Al₃C₄Hf₂ [P6₃/mmc], element: Al
functional: DFT (r2SCAN)
mean Al 2p3/2 core-level shift due to screening: 0.91 eV